Computed values

Compound & Symmetry & System & Theory & Remark & Result \\
\hline
bare Pt(111) surface & - & inhibitor layer of (dimethylamino)trimethylsilane (bound by SiMe3(NMe2) → SiC5H14N* + ½ H2), lateral cell area: 1.67 nm² & rev-vdW-DF2//r2SCAN+rVV10 & r2SCAN+rVV10 missed its lab check on layers' densities and losses & coverage-dependent reaction energy per added molecule (0 to 0.6 molecules per nm²) -1.20 eV; coverage-dependent reaction energy per added molecule (0.6 to 1.2 molecules per nm²) -1.00 eV; coverage-dependent reaction energy per added molecule (1.2 to 1.8 molecules per nm²) -0.88 eV; coverage-dependent reaction energy per added molecule (1.8 to 2.4 molecules per nm²) 0.21 eV \\
elementary step cyclo[CH(SiCl)CHCHCHCH]_ads → cyclo[CH(Si)CHCHCHCH]_ads + Cl_ads at the Si-terminated Mo3Si(110) surface & - & - & harmonic transition-state theory on rev-vdW-DF2 & this method missed its lab check on barriers & log10(k_f/s⁻¹) at 200 °C 7.0; log10(k_f/s⁻¹) at 300 °C 8.3; log10(k_f/s⁻¹) at 400 °C 9.2; log10(k_rev/s⁻¹) at 300 °C, per site at unit coverages 10.4 \\
(111)-oriented germanium in which every top surface atom carries one H atom & - & etch step (*Ge)3GeH + H2O(g) + H2O(g) → (*Ge)3Ge(OH) + H2(g) + H2O(g) (H2O replacing H, with a second H2O as the proton's relay), periodic slab with a lateral area of 1.25 nm² & rev-vdW-DF2//r2SCAN+rVV10 & r2SCAN+rVV10 missed its lab check on barriers & E(TS) − E(adsorbed reactants) 1.45 eV; barrier height relative to the separated reactants 0.96 eV; activation energy of the reverse reaction starting from the adsorbed products 1.41 eV; overall barrier height (greatest energy of any state above any preceding one, desorption steps included) 1.45 eV \\
amorphous phase of In-Ga-Zn-O with 1:3:2 cation stoichiometry & - & O atom (bonded to 1 In and 2 Ga at 1.84 to 2.12 Å), quenched structure 3, no defects & HSE06 on r2SCAN geometries & such values missed their lab check; a learned potential made the glass & ¹⁷O NMR quadrupolar coupling parameter C_Q 5.92 MHz \\
InGaZnO4 (amorphous, low density, 5.24 g/cm³) & - & O atom (bonded to 2 In and 2 Zn; 3.85 Å from the defect) at an O vacancy holding one H (charge -1; as H on metal; the missing O was bonded to 1 Ga and 2 Zn; nearest metals Zn at 1.6 Å, Ga at 1.7 Å, Zn at 2.1 Å, Zn at 2.8 Å and Zn at 3.7 Å) & DFT (r2SCAN) & not checked against measurements; a learned potential made the glass; it may ionize in a larger cell; metals trap two of the electrons, and in HSE06 such forms are almost never as stable as charge +1; without the cell's charged background, about 0.2 eV higher per unit of positive charge; with the core hole its sign may differ & O 1s XPS binding energy shift (initial-state approximation) referenced to the mean of all O sites in the defect-free film -0.59 eV; defect-induced initial-state shift in the O 1s binding energy of the same atom -0.14 eV \\
Co substituting for Al at the (211) twin boundary in θ-CuAl2 & - & 2.71 solute atoms/nm² & r2SCAN + Landauer transport & this method missed its lab check on pure metals' clean boundaries; may include another fault beside the boundary; what a magnetic solute adds depends strongly on the functional; the functionals differ on the solute's moment; may not be converged & RA_doped − RA_clean 0.408 fΩ m²; area-specific resistance 1.32 fΩ m²; average electron reflection coefficient 55.7 %; area-normalized Landauer conductance 0.4213 ×10¹⁵ S/m² \\
MoSn2 & P6_222, no. 180 & r2SCAN-optimized geometry & r2SCAN + Boltzmann transport with a constant mean free path & this method missed its lab check; so anisotropic that a polycrystal's value can lie far from the mean & single-band carrier concentration at 295 K from the absolute value of the mean R_H 1.22 ×10²² cm⁻³; ratio of Hall mobility to mean free path (in nm) at 295 K 1.71 cm² V⁻¹ s⁻¹ \\
C49 TiSi2(001) with a flat, clean surface & - & primitive surface cell & LAK + Boltzmann transport & the same calculation in r2SCAN missed its lab check on pure metals & diffuse scattering fraction 1 - p (0 for specular scattering) 0.239; Δρ·d per surface, thick-film limit, averaged over current directions 15.87 μΩ cm nm; (ρ_film − ρ_0)·t/2 for a thick film with two identical surfaces, j ∥ [100] 16.64 μΩ cm nm; (ρ_film − ρ_0)·t/2 for a thick film with two identical surfaces, j ∥ [010] 15.07 μΩ cm nm; drift-momentum loss fraction 1 − p on electron scattering, as calculated before relaxation (specular = 0) 0.228; surface-scattering contribution to the resistivity–thickness product per surface, thick-film limit, for fully diffuse scattering (p = 0) 66.36 μΩ cm nm \\
amorphous phase of In-Ga-Zn-O with 1:1:4 cation stoichiometry & - & Zn atom (neighbours O at 1.89, 1.90 and 1.90 Å; nearest metal Zn at 3.01 Å; 2.31 Å from the defect) at an O vacancy (charge +2; the missing O was bonded to 1 In and 3 Zn; nearest metals Zn at 2.0 Å, Zn at 2.3 Å, In at 2.4 Å, Zn at 2.6 Å and Zn at 3.3 Å) & HSE06 on r2SCAN geometries & such values missed their lab check; a learned potential made the glass & ⁶⁷Zn quadrupolar coupling constant C_Q 54.5 MHz; EFG asymmetry parameter η 0.27 \\
amorphous oxide of Ga and Zn in the atomic ratio 2:1 & - & O atom (bonded to 2 Ga; 2.81 Å from the defect) at an O vacancy (charge 0; the missing O was bonded to 3 Ga; nearest metals Ga at 1.6 Å, Ga at 1.7 Å, Ga at 2.4 Å, Ga at 2.8 Å and Zn at 3.1 Å) & LAK on r2SCAN geometries & such values missed their lab check; a learned potential made the glass; includes a lasting rearrangement of the glass & ¹⁷O NMR quadrupolar coupling parameter C_Q -4.92 MHz \\
OH⁻-mediated Ga–As bond scission in the GaAs model cluster Ga(OH)2(H2O)-AsH2 in water & - & explicit solvation by 2 extra waters, 1 molar etchant, hydrolytic mechanism & r2SCAN-D4/SMD//B3LYP-D4 & this method missed its lab check; the change with temperature is unreliable; the metal has fewer neighbors than in many solids, so may react far more easily than its film; the metal may hold too few waters; ωB97M-V's barriers on metals are below measured ones & log10(k_Eyring/s⁻¹) per bond at 80 °C with 1 mol/L etchant -0.2 \\
gaseous [HfBr4]2 & - & - & PBE0-D3(BJ) & - & electric dipole moment 0.30 D; HOMO level -8.45 eV; calculated H-L gap 5.54 eV; zero-point correction 18.3 kJ/mol; S°_298 653 J/(mol K); harmonic vibrational frequency of the most intense IR band 263 cm^-1 \\
atomic N adsorbed on Ru(0001) precovered with 9.8 NH per nm² & - & 1.02 nm² cell & r2SCAN+rVV10//rev-vdW-DF2 & the same calculation in rev-vdW-DF2 missed its lab check on clean surfaces & energy of formation from NH3(g) and H2(g) 0.88 eV; change in E_ads with respect to the pristine surface (positive = less strongly bound) 1.26 eV \\
amorphous phase of In-Ga-Zn-O with 1:1:2 cation stoichiometry & - & Zn atom (neighbours O at 1.85, 1.86 and 2.02 Å; nearest metal In at 3.05 Å; 2.39 Å from the defect) at an O vacancy (charge +1; the missing O was bonded to 1 In, 1 Ga and 2 Zn; nearest metals In at 1.8 Å, Zn at 2.4 Å, Zn at 2.4 Å, Ga at 2.7 Å and Zn at 3.4 Å) & LAK on r2SCAN geometries & not checked against measurements; a learned potential made the glass; the isotropic part lacks core polarization; this form is never the stable one in HSE06 & isotropic value of the ⁶⁷Zn hyperfine A tensor -14.3 MHz; ⁶⁷Zn hyperfine coupling A_xx (smallest-magnitude principal value) -5.7 MHz; ⁶⁷Zn hyperfine principal value (intermediate in magnitude) -14.9 MHz; largest-magnitude principal value of the ⁶⁷Zn hyperfine tensor -22.2 MHz \\
transition state (HfI4 + Si(NH2)4 → Hf(NHSi(NH2)3)I3 + HI, gas phase) & - & singlet path; second reactant: a molecular model of an amino group; surface modeled: silicon nitride & ωB97X-D3(BJ) & another of the model's groups binds in the highest saddle, which may lie too low & length of the developing hydrogen–iodine bond 1.64 Å; Mayer bond order (MBO) of the H–I bond being formed 0.86 \\
self-trapped holes (a peroxide at charge +2) in amorphous In-Zn oxide (In:Zn = 1:1) & - & on atoms within a few Å of an O site at the top of the valence band, originally bonded to Zn at 1.97 Å, Zn at 2.05 Å, In at 2.15 Å, In at 2.19 Å & hybrid DFT (HSE06) & a learned potential made the glass; not checked against measurements, and a related check on crystals missed; a single hole may be bound too weakly; one site in one model; includes a lasting rearrangement of the glass; a lower form of another sort isn't counted & correlation energy U -1.26 eV \\
wurtzite OZn & - & interstitial Ag (Ag_i) diffusion, path: the lowest for long-range travel within one plane, charge +1 & DFT (r2SCAN) & a rival form or path lies close; not checked against measurements & minimum eigenvalue of ΔP_ij = P_ij(saddle) − ⟨P_ij(ground state)⟩, averaged over orientations, P being the elastic dipole tensor (positive for expansion) 2.2 eV; middle eigenvalue of ΔP = P_saddle − ⟨P_ground state⟩, with ⟨ ⟩ the average over orientations (positive for lattice expansion) 3.3 eV; max. principal value of the migration dipole tensor, transition state minus orientational average of the ground state (> 0 for expansion) 3.4 eV \\
a parallel bilayer of WSe2 midway between AbA BcB and AbA CaC stacking & - & at -4% biaxial strain, sites lettered from the bottom, anions in capitals & rev-vdW-DF2 & not checked against measurements; sensitive to the choice of valence shells & energy relative to AbA BcB stacking 13.59 meV per unit cell; interlayer distance between facing atomic planes 3.354 Å \\
(101)-oriented α-cristobalite SiO2 with a single-silanol surface concentration of 4.9 × 10¹⁴ cm⁻² & - & N atom (in C16H42N4Zr; bonded to 2 C and Zr; one of 2 alike) of reacted Zr(NEt2)4 (turned into C16H42N4Zr (with H2 from the slab, on O)), adsorbate coverage of 0.61 per nm² & PBEsol ΔSCF on r2SCAN+rVV10 geometries & its lab check passed, but had no case like this; other products may be lower & N 1s BE (vs. E_vac of the adsorbate-free surface, one-point calibration to experiment) 403.50 eV \\
GeS2 (amorphous) & - & reaction Ge-S + H2O → Ge-OH + H-S of one molecule with one Ge-S bond, site selected as typical, Ge–S distance 2.22 Å, first shell of 4 S for the attacked Ge and 2 Ge for the leaving S, Ge–S–Ge = 100° & PBE0-D3(BJ) on r2SCAN+rVV10 geometries & the same calculation in r2SCAN+rVV10 missed its lab check on reaction energies; a learned potential made the glass & ΔE_r with respect to the isolated gas molecule and the empty glass host (exothermic if < 0) 0.63 eV \\
amorphous Al2O3 surface bearing 7.2 OH groups per nm² & - & reaction O-H* + MoO2Cl2 → O-MoO2Cl* + HCl at a full inhibitor layer of trichloro(propyl)silane (bound by Si(nPr)Cl3 + H* → SiC3H7Cl2* + HCl; 2.7 per nm²), less one molecule per cell,, lateral cell area: 1.11 nm² & ωB97M-V//r2SCAN+rVV10 & not checked against measurements; one patch of a glass that a learned potential made; the slab has a lower form & ΔE_rxn (separated reactants → adsorbed products) -0.87 eV; overall reaction energy, separated reactants to separated products -0.40 eV \\
elementary step CHCHC* + * → CHC* + CH* on Co(0001) & - & - & r2SCAN+rVV10//rev-vdW-DF2 & the same calculation in rev-vdW-DF2 missed its lab check; the barrier may be too low, as DFT didn't follow the whole path & energy barrier for the surface reaction from the adsorbed initial state 0.93 eV \\
tetragonal (P42/nmc) Hf0.5Zr0.5O2 with Cd on 9.38% of the cation sites and compensating vacancies on 4.69% of the O sites & - & stress-free, one quasi-random Zr15Hf14Cd3O61 cell & DFT-LDA & not checked against measurements; the tetragonal cell is distorted, and is tetragonal only on average & shortest edge length of the pseudo-cubic unit cell 5.048 Å; intermediate pseudocubic lattice constant 5.059 Å; longest pseudocubic lattice parameter 5.075 Å \\
amorphous oxide of In and Zn in the atomic ratio 1:3 & - & O atom (neighbours Zn at 1.92 Å (which has 3 O), Zn at 1.98 Å (4 O), In at 2.15 Å (6 O); 2.23 Å from the defect) at an O vacancy holding one H (charge -1; as H on metal; the missing O was bonded to 1 In and 3 Zn; nearest metals Zn at 1.5 Å, Zn at 1.7 Å, Zn at 1.8 Å, Zn at 2.6 Å and Zn at 2.9 Å) & r2SCAN ΔSCF & not checked against measurements; a learned potential made the glass; metals trap two of the electrons, and in HSE06 such forms are almost never as stable as charge +1; without the cell's charged background, about 0.2 eV higher per unit of positive charge & ΔBE(O 1s) relative to the O mean in the defect-free film -0.71 eV \\
Ni2Si & Pnma, no. 62 & substitutional Al impurity at the Ni site (Al_Ni), Ni (4c), 1NN: Si, 2.32 Å & DFT (r2SCAN) & - & ΔV_rel, 192-site supercell 4.6 Å³; minimum interatomic distance between the defect atom and Ni 2.40 Å; Al defect-atom offset from the site center, Δr 0.20 Å; Bader net charge of the aluminum atom forming the defect 2.22 e \\
amorphous phase of In-Ga-Zn-O with 3:1:1 cation stoichiometry & - & In atom (neighbours O at 2.04, 2.22, 2.23, 2.32 and 2.43 Å; H at 1.80 Å; nearest metal Ga at 2.93 Å; 1.8 Å from the defect) at an O vacancy holding one H (charge +1; as H on metal; the missing O was bonded to 2 In and 1 Zn; nearest metals In at 1.8 Å, Zn at 1.9 Å, In at 2.1 Å, In at 3.3 Å and Zn at 3.4 Å) & r2SCAN ΔSCF & not checked against measurements; a learned potential made the glass; includes a lasting rearrangement of the glass; without the cell's charged background, about 0.2 eV higher per unit of positive charge & ΔBE(In 3d) relative to the In mean in the defect-free film 0.12 eV \\
gas-phase silylation Pt(MeCp)(CH3)3 + SiH4 → Pt(SiH3)(CH3)3 + MeCpH & - & MeCpH: 1-methylcyclopentadiene & r2SCAN-D4//ωB97X-D3(BJ) & not checked against measurements; a species has a lower, rearranged form & reaction enthalpy ΔH_r (298 K) 73.4 kJ/mol \\
aqueous-phase deprotonation step [Ni(C2O4)(H2O)4] → [Ni(C2O4)(OH)(H2O)3]⁻ + H⁺ & - & ligand, in any protonation state: oxalate & ωB97M-V/SMD//B3LYP-D4 with 12 explicit outer waters & this method missed its lab check; the method's mean absolute error on like measurements is 1.6 log units & −log₁₀ K_a (T = 25 °C) 10.3; standard reaction free energy ΔG° at 25 °C 58.7 kJ/mol \\
gas-phase dissociative ionization e⁻ + Zn(tBu)2 → Zn(tBu) + tBu⁺ + 2 e⁻ & - & - & B2GP-PLYP-D3(BJ)//ωB97X-D3(BJ) & not checked against measurements & reaction threshold energy from thermochemistry at 0 K 9.07 eV \\
B2Nb & P6/mmm, no. 191 & Cu in an interstitial position (Cu_i) & PBEsol on r2SCAN geometries & not checked against measurements; it pushes an atom of B off its site & dissolution energy of Cu, referenced to bulk Cu 6.21 eV \\
Ir(111), with a quarter layer of O in fcc hollows (2×2) & - & C atom (bonded to O and 2 C) of intact adsorbed acetylacetone (enol), coverage 0.98 per nm² & PBEsol ΔSCF on r2SCAN+rVV10 geometries & its lab check passed, but had no case like this; a bond of the surface opens & carbon 1s electron binding energy below the Fermi level after calibration against a single experimental peak 285.71 eV \\
diamond cubic Si & - & C–Ga complex (C_i–Ga_Si), total spin moment of 0 μB in the +1 charge state and 1 μB in the 0 charge state, with a metastable structure in the +1 charge state & hybrid DFT (HSE06) & one charge would lose its carrier to a band; such values missed their lab check & Franck–Condon energy E_FC in final charge state +1, from the ground-state geometry of initial charge state 0 0.05 eV; mean number of phonons emitted (Huang–Rhys factor) on relaxing in charge state +1 from the charge 0 geometry 2.2; ħΩ (charge +1, +1/0 configuration coordinate) 24 meV; Franck–Condon energy E_FC in final charge state 0, from the ground-state geometry of initial charge state +1 0.06 eV; mean number of phonons emitted (Huang–Rhys factor) on relaxing in charge state 0 from the charge +1 geometry 2.3; ħΩ (charge 0, +1/0 configuration coordinate) 25 meV \\